Calculated properties

gas-phase dissociation W(CO)5(SMe2) → W(CO)4(SMe2) + CO by r²SCAN-D4//ωB97X-D3(BJ) (remark: not checked against measurements) => dissociation energy at 0 K 1.94 eV
RhO$_2$* dissociation to RhO* + O* at the (100) surface of rhodium by optB88-vdW//rev-vdW-DF2 (remark: the same calculation in rev-vdW-DF2 missed its lab check) => activation energy (E$_a$) relative to the adsorbed reactant state 0.45 eV
isolated Sc atom on substrate-free 1H-MoTe$_2$ single layer with a through-thickness Te divacancy, one Te atom missing from each face at the same lateral site by rev-vdW-DF2 on r²SCAN+rVV10 geometries (remark: the same calculation in r2SCAN+rVV10 missed its lab check; at its deepest site the atom has taken the place of one Mo, which it pushed off) => E$_b$ at the lowest-energy site, relative to the free atom (positive = bound) 4.52 eV, energy relative to an adatom on the pristine sheet at its deepest site -2.81 eV
GaN(10-10) terminated by Ga–NH$_2$ and N–H groups (one per surface Ga and N, respectively), reaction NH2* + MeOH → OMe* + NH3 (surface group's replacement), 0.99 nm² cell by transition-state theory on r²SCAN+rVV10 (remark: not checked against measurements) => log_10 k(300 °C) for barrier crossing by the adsorbed reactant (k in s⁻¹) 2.8, log_10 k(400 °C) for barrier crossing by the adsorbed reactant (k in s⁻¹) 4.1
BiSbTe3 (space group P2/m), Zn on Sb's site, an ordered alloy by DD-RSH-CAM (remark: this method missed its lab check) => most positive stable charge 0.00 e, q$_{min}$ (lowest stable charge state) -1 e
(0001) face of β-Si$_3$N$_4$ carrying 6.0 Si–H and 6.0 NH per nm², etch step (*N)2(*NH)SiH + HF(g) + HF(g) → (*N)2SiHF···*NH2 + HF(g) (HF adding across the Si-N back bond (to *NH), with a second HF as the proton's relay), 1.50 nm² cell by RPBE//r²SCAN+rVV10 (remark: r2SCAN+rVV10 missed its lab check on barriers) => activation energy E$_a$ with respect to the adsorbed reactant state 0.80 eV, transition-state energy relative to the separated reactants 0.27 eV, reverse barrier height measured from the adsorbed product state 0.09 eV, effective barrier (largest energy rise from an earlier to a later state along the pathway, including desorption) 0.95 eV
polar orthorhombic (Pca21) ZrO2 with Ga on 12.5% of the cation sites and compensating vacancies on 3.12% of the O sites, clamped to the polar phase's (001) plane at +2% biaxial strain, in its own lowest orientation, one quasi-random Zr28Ga4O62 cell by r2SCAN meta-GGA (remark: not checked against measurements; the best-oriented polar phase is strongly distorted) => calculated band-gap energy (counting any defect levels) 4.27 eV
amorphous In-Ga-Zn oxide (In:Ga:Zn = 3:1:2), In atom (neighbours O at 2.05, 2.16, 2.23 and 2.23 Å; H at 1.87 Å; nearest metal Zn at 3.13 Å; 1.87 Å from the defect) at an O vacancy with one H 3.6 Å away (charge -1; as H on metal; the missing O was bonded to 3 In and 1 Ga; the metals nearest to the vacant site are Zn at 1.5 Å, Ga at 1.6 Å, In at 2.5 Å, Zn at 2.8 Å and Zn at 3.5 Å) by HSE06 on r²SCAN geometries (remark: such values missed their lab check, which had only other elements; a learned potential made the glass; it may ionize in a larger cell; metals trap two of the electrons, and in HSE06 such forms are almost never as stable as charge +1; the sign means little, as η is near 1) => ¹¹⁵In quadrupolar coupling constant C_Q -141 MHz, η (EFG) 0.90
Hf_i in a-SiN:H ([H] = 20 at.%), charge 0, mean over cells' lowest sites by r2SCAN meta-GGA (remark: the glass is a bond-switching model) => Hf Bader charge 2.32 e, total spin magnetic moment 0.0 μB
the aqueous reaction SiHF(SiH3)2 + NH2OH → SiF(ONH2)(SiH3)2 + H2, undissociated molecules at 1 mol/L in pure water, no explicit solvent by ωB97M-V/C-PCM//B3LYP-D4 (remark: checked against only a few measurements) => reaction free energy at 25 °C -70.7 kJ/mol
amorphous indium-gallium oxide (2:1 In:Ga), O atom (bonded to 2 In and 1 Ga; to 3 In and 1 Ga without the defect; 3.95 Å from the defect) at an O vacancy with one H 2.6 Å away (charge -1; as H on metal; the missing O was bonded to 2 In and 1 Ga; the metals nearest to the vacant site are In at 1.4 Å, In at 1.9 Å, Ga at 2.2 Å, In at 3.4 Å and In at 3.4 Å) by r2SCAN meta-GGA (remark: such values missed their lab check; a learned potential made the glass; metals trap two of the electrons, and in HSE06 such forms are almost never as stable as charge +1; the sign means little, as η is near 1) => ¹⁷O quadrupole coupling C_Q (eQV_zz/h) -2.39 MHz, η (EFG) 0.97
rutile titanium dioxide, vanadium incorporated on the titanium sublattice, charge 0, spin 1/2, about C2v symmetry, nucleus: Ti with 6 O at 1.94 to 1.98 Å, 3.58 Å from the atom with the most spin, mean of 4 alike by HSE06 hybrid DFT (remark: not checked against measurements; its structure isn't quite that of the measured centre) => ⁴⁷Ti QCC -18.1 MHz, quadrupole asymmetry parameter 0.38
amorphous indium-gallium oxide (1:2 In:Ga), Ga atom (bonded to 4 O at 1.82 to 1.86 Å), defect-free, quenched sample 6 by LAK on r²SCAN geometries (remark: such values missed their lab check; a learned potential made the glass) => C_Q(⁷¹Ga) -9.6 MHz
bare wurtzite ZnO(10-10) after O → 2 Cl substitution at 1.5 nm⁻², recoil ejection of ZnCl from the surface, kick along the outward normal to the group ZnCl as a whole with ligands that it shared with its neighbours, which has 2 Zn-O, 1 Zn-Cl and 2 Cl-Zn bonds to the surface and whose Zn lies 2.85 Å below the highest atom, 1.34 nm² cell at 0 K, one trajectory after a recoil of 6.541 eV, the departing fragment being the kicked atoms with any ligands that hung on them, less any that have broken away by r²SCAN molecular dynamics => decelerating force on the departing fragment at 165.17 fs 0.76 eV/Å, decelerating force on the departing fragment at 207.17 fs 0.87 eV/Å, decelerating force on the departing fragment at 264.17 fs 0.30 eV/Å
gas-phase ion-pair formation e⁻ + Ti(OMe)3(OSiMe3) → Ti(OMe)3⁺ + OSiMe3⁻ + e⁻ by PBE0-D3(BJ)//ωB97X-D3(BJ) (remark: not checked against measurements) => thermochemical reaction threshold ΔE(0 K) 8.56 eV
gaseous InMe3(NMe3), name: trimethyl(trimethylamine)indium by G0W0@ωB97X-D3(BJ)//ωB97X-D3(BJ) (remark: not checked against measurements) => vertical ionization energy from occupied level 8 (counted from the HOMO, degenerate levels as one) 14.8 eV, vertical ionization energy from occupied level 9 (counted from the HOMO, degenerate levels as one) 16.7 eV, vertical ionization energy from occupied level 10 (counted from the HOMO, degenerate levels as one) 17.1 eV, vertical ionization energy from occupied level 11 (counted from the HOMO, degenerate levels as one) 20.5 eV, vertical ionization energy from occupied level 12 (counted from the HOMO, degenerate levels as one) 20.7 eV, vertical ionization energy from occupied level 13 (counted from the HOMO, degenerate levels as one) 21.1 eV
gaseous TiCl4(py), name: tetrachloro(pyridine)titanium by B2GP-PLYP-D3(BJ)//ωB97X-D3(BJ) (remark: not checked against measurements) => vertical ionisation energy (VIE) 10.36 eV, adiabatic ionization potential 9.32 eV, EA (vertical) 1.82 eV, adiabatic electron affinity (EA_a) 2.34 eV, negative-ion vertical detachment energy 2.68 eV
adsorbate-free Ir(111), band of the antisymmetric deformation of CH3 bonded to Si (6 modes per cell) at the reacting site after the step SiHMe3 → SiMe3* + H*, 1.0 nm² cell by r²SCAN+rVV10 (remark: such values missed their lab check in r2SCAN+rVV10; the product may have lower forms) => ω$_{harm}$ (lowest mode of the band) 1409 cm⁻¹, harmonic vibrational frequency of the band's highest mode 1431 cm⁻¹
reaction MoHCp(CO)3* → MoH(CO)3* + (Cp)* on Mo(110) precovered with 9.1 NH per nm², 1.75 nm² cell by optB88-vdW//rev-vdW-DF2 (remark: the same calculation in rev-vdW-DF2 missed its lab check on clean surfaces' barriers; the layer has a lower arrangement that the search missed; the barrier may be far too high, as the path may not begin at the reactant's lowest pose; only an estimate, as no saddle converged; the clean surface's value is doubtful) => ΔE$_a$,app (covered − clean), with gas-phase reference states 1.92 eV
bixbyite indium oxide, defect pair of fluorine incorporated on the oxygen sublattice and silicon incorporated on the indium sublattice (FO–SiIn), charge +2, C1 symmetry, local vibrational mode: the highest of 5, mainly a stretch of O-Si by HSE06 at r²SCAN's lattice (remark: its lab check passed, but had no case like this) => harmonic wavenumber 810 cm⁻¹
4H-SiC (space group P63mc), Cl on C's site next to Ga on Si's site, 4H polytype, charge 0, on the Si site with 4 C at 1.89 to 1.90 Å and the C site with 4 Si at 1.88 to 1.90 Å by r2SCAN meta-GGA (remark: such values missed their lab check) => initial-state C 1s core-level binding-energy shift relative to the perfect crystal (single atom 2.4 Å from the defect center, lower value of the 2 inequivalent sites at that distance) -0.22 eV, initial-state C 1s core-level binding energy shift relative to the pristine crystal, averaged over 2 atoms at 2.4 Å from the defect center (higher value of 2 inequivalent site types at that distance) -0.14 eV, initial-state C 1s core-level binding-energy shift relative to the perfect crystal (single atom 3.3 Å from the defect center, lower value of the 2 inequivalent sites at that distance) 0.01 eV, initial-state C 1s core-level binding energy shift relative to the pristine crystal, averaged over 4 atoms at 3.3 Å from the defect center (higher value of 2 inequivalent site types at that distance) 0.41 eV, average change in carbon 1s binding energy from its perfect-crystal value for 2 atoms 4.0 Å from the defect center (initial-state approximation) 0.40 eV, C 1s initial-state CLS (binding-energy scale, perfect-crystal reference) of one atom at a distance of 4.1 Å from the defect centre 0.01 eV
amorphous In-Zn oxide (In:Zn = 1:1), O atom (bonded to 2 In and 2 Zn; 3.97 Å from the defect) at an O vacancy holding two H (charge 0; as two H on metals; the missing O was bonded to 3 In; nearest metals In at 1.9 Å, In at 2.3 Å, In at 2.4 Å, Zn at 3.2 Å and Zn at 3.3 Å) by r2SCAN meta-GGA (remark: such values missed their lab check; a learned potential made the glass; includes a lasting rearrangement of the glass) => ¹⁷O quadrupole coupling C_Q (eQV_zz/h) 3.38 MHz, η (EFG) 0.48
AsH3 adsorbed on fluorinated bixbyite Y2O3(111), with 3.1 bridging F per nm², coverage 0.52 per nm², intact by r²SCAN+rVV10 => E$_{def}$,surf 0.03 eV, E$_{def}$(adsorbate) 0.02 eV, E$_{int}$ between the deformed adsorbate and surface -0.56 eV, nonlocal vdW term of the adsorption energy -0.15 eV, ΔZPE of adsorption 0.05 eV, highest harmonic wavenumber of the adsorbate 2255 cm⁻¹
initially bare Si(111)-(2×2) adatom–rest-atom surface after adsorption of 5.9 HF per nm², removal of one surface atom as SiF4(g), 1.53 nm² cell by r²SCAN+rVV10 (remark: not checked against measurements; a rebuilt layer, which a real surface needn't reach; an upper bound) => removal energy at the easiest site found, with any ligands taken from the surface 7.14 eV